Task: estimate the PET-OMAD-S (machine-learned potential) result for MoP2Si2Ta (P4mm).
Answer: lowest optical-branch frequency at the BZ center (negative for an imaginary mode) 130.6 1/cm